Q: What does r²SCAN+rVV10 on r²SCAN geometries give for one impact of a neutral 15 eV Ar atom on surface-fluorinated monoclinic HfO<sub>2</sub>(-111) (F areal density 18.3 nm⁻²) (incident along the normal, on a line that passes 1.14 Å from F 1.0 Å above the top and 1.30 Å from Hf 0.5 Å below the top, slab at 0 K, at the moment of the greatest force on the projectile) (remark: not checked against measurements; one trajectory, not a mean)?
A: The P.E. w.r.t. the resting slab and a non-interacting projectile is 3.67 eV.

Task: estimate the detailed balance with unit sticking on optB88-vdW//rev-vdW-DF2 result for NO* on Al/Sc-terminated Al<sub>3</sub>Sc(111) (remark: the same calculation in rev-vdW-DF2 missed its lab check on binding energies).
Answer: lg(k<sub>des</sub>/s⁻¹) at T = 200 °C -17.8, lg(k<sub>des</sub>/s⁻¹) at T = 300 °C -11.7 and lg(k<sub>des</sub>/s⁻¹) at T = 400 °C -7.5

Q: What does optB88-vdW//rev-vdW-DF2 give for Rh(CO)3 adsorbed on Rh(111) (remark: the same calculation in rev-vdW-DF2 missed its lab check)?
A: The ΔE<sub>form</sub> (ref. Rh(s), CH<sub>4</sub>(g), H<sub>2</sub>O(g), H<sub>2</sub>(g)) is 3.19 eV.

Q: What does rev-vdW-DF2//r²SCAN+rVV10 give for the reaction [C2H5S]* + Ru(EtCp)2 → EtCp* + [C2H5S]Ru(EtCp) (Ru(EtCp)2 = bis(ethylcyclopentadienyl)ruthenium) at a full inhibitor layer of ethanethiol (bound by EtSH → C2H5S* + ½ H2; 6.1 per nm²), less one molecule per cell, on clean Cu(111) surface (1.48 nm² cell) (remark: not checked against measurements)?
A: The reaction energy between isolated reactants and isolated products is 2.76 eV.